First-principles data

| Compound | Space group | Case | Theory | Remark | Result | experiment |
|---|---|---|---|---|---|---|
| aluminium arsenide | P4$_2$/mnm, #136 | - | DFT-r2SCAN | - | polycrystalline shear modulus in the Voigt-Reuss-Hill approximation 23.21 GPa; Young's modulus (Voigt–Reuss–Hill average) 62.68 GPa; energy difference ΔE with respect to the zincblende phase 73.33 meV per atom; Poisson's ratio ν$_H$ in the Hill approximation 0.350; empirical-model Hv 3.505 GPa | AlAs (F-43m): shear modulus 42.4 GPa, Young's modulus 116 GPa; AlAs (zincblende, F-43m): Poisson's ratio 0.3, Vickers hardness 5 GPa |
| LiF2H | P63/mmc | - | DFT-r2SCAN | - | calculated bandgap energy 9.16 eV | - |
| Cu2BrI | P42cm | - | r2SCAN+D3(BJ) | - | hole conductivity effective mass (directional harmonic mean) 0.816 mₑ | - |
| karelianite (vanadium trioxide) | - | -3% (10$\bar{1}$0) biaxial strain | DFT-r2SCAN | - | total magnetic moment per atom 0.80 μ_B/atom | - |
| Zn$_7$P | Fm$\bar{3}$m, #225 | - | PET-MAD-S 1.6 (machine-learned potential) | - | B$_0$ 80 GPa | - |
| BaMg$_3$SnN$_4$ | Cm, #8 | - | SCAN | - | electron effective mass 0.24 mₑ | - |
| TaMoN2 | Pmn21 | - | DFT-HSE06 | doubtful: it includes the strain energy of another functional's geometry | E$_f$ -0.44 eV/atom | - |
| MgHf$_3$N | Pm$\bar{3}$m, #221 | - | DFT-PBEsol | - | atomic volume 17.3 Å3/atom | - |
| Sc$_2$SbSe | P$\bar{6}$m2, #187 | - | DFT (LDA) | - | θ$_D$ from the mean sound velocity 355.2 K | - |
| OsC$_4$O$_4$ | Ibam, #72 | - | rVV10 | without LO-TO splitting | highest optical phonon frequency at Γ 2095 cm-1 | - |
| Zr$_2$Ir$_3$In$_2$ | R$\bar{3}$m, #166 | - | optB88-vdW | - | density of states within about 0.2 eV of the Fermi energy 0.346 states/eV per atom | - |
| silver vanadium trioxide | R$\bar{3}$c, #167 | lattice parameters set to AgTaO$_3$ values | vdW-DF2 | doubtful: so small a gap may close between the k-points | calculated bandgap energy 0.08 eV | - |
| Ni$_5$Tl | Cmmm, #65 | - | BLYP | - | E$_f$ 0.28 eV/atom | - |
| ZrPdCu | I4mm, #107 | - | DFT-HSE06 | - | calculated bandgap energy 0.00 eV | - |
| CsCuCdTe$_2$ | Cmme, #67 | - | DFT-r2SCAN | - | atomic volume 35.9 Å3/atom | - |
| MoW$_2$N$_6$ | C222, #21 | - | HSE03+SOC | - | calculated E$_g$^dir 1.342 eV | - |
| rhombohedral bismuth iron oxide | R3c, #161 | uniaxial strain ε = -1.5% along [0001] | PBEsol+U | - | total magnetic moment per atom 0.00 μ_B/atom | BiFeO3 (perovskite): saturation moment per atom 0.01 μB (in a saturating field, 5 K, weak ferromagnetism of canted antiferromagnet, epitaxial film, SQUID magnetometry) |
| B$_7$N$_5$As$_2$ | I$\bar{4}$m2, #119 | - | DFT-r2SCAN | - | atomic volume 7.8 Å3/atom | - |
| RbPbIrH$_6$ | F$\bar{4}$3m, #216 | - | DFT-PBEsol | doubtful: the cell is unstable against strain in DFT | second-order elastic constant C$_{11}$ 58.81 GPa; second-order elastic constant C$_{12}$ 26.34 GPa; second-order elastic constant C$_{44}$ -30.22 GPa | - |
| Ta$_2$WZrC$_4$ | Cmmm, #65 | lattice parameters set to Ta$_2$WTiC$_4$ values | LAK | - | density of states within about 0.2 eV of the Fermi energy 0.266 states/eV per atom | - |
| GeIBr$_2$ | C2/m, #12 | - | DFT (LDA) | doubtful: it includes the strain energy of another functional's geometry | E$_f$ -0.72 eV/atom | - |
| Mg3Zn3S2Te4 | P1 | - | HISS | - | polycrystalline longitudinal sound velocity 4.293 km/s; speed of sound (shear waves, polycrystal) 2.228 km/s; θ$_D$ from the mean sound velocity 246.6 K | - |
| LaGeN$_2$F | Cmcm, #63 | uniaxial strain ε = -1.6% along [100] | DFT-HSE06 | - | distance from fluorine to the furthest atom in its first coordination sphere 3.189 Å; average strain perpendicular to the loading direction 0.281 % | - |
| ScInSSe | R3m, #160 | - | DFT-PBEsol | - | polycrystalline shear modulus in the Voigt-Reuss-Hill approximation 24.71 GPa; Young's modulus (Voigt–Reuss–Hill average) 62.61 GPa; second-order elastic constant C$_{11}$ 80.71 GPa; second-order elastic constant C$_{12}$ 23.87 GPa; second-order elastic constant C$_{13}$ 24.87 GPa; second-order elastic constant C$_{33}$ 95.24 GPa | - |